At the r2SCAN+rVV10 level, LiF(100) [Fm3̄m] deposited on ZnTe(110) [F4̄3m], coincidence cell 2 shows a work of separation per unit area of 0.160 J/m², a closest atomic contact across the interface of 3.22 angstrom and an interfacial dipole energy of -0.219 eV.

According to r2SCAN+rVV10, TaIr₃(110) [Pm3̄m] deposited on BAs(110) [F4̄3m] (remark: this method failed a lab check: work of separation) has a work of separation per unit area of 3.93 J/m².

At the G0W0 with spin-orbit coupling level, Na2Bi2ZrTi3O12 in P4 shows a calculated Eg of 3.70 eV.

According to r2SCAN+rVV10, BaF₂(111) [Fm3̄m] deposited on InP(111)B [F4̄3m], coincidence cell 2 has a work of separation per unit area of 0.397 J/m², a closest atomic contact across the interface of 2.15 angstrom and an interfacial dipole energy of -0.348 eV.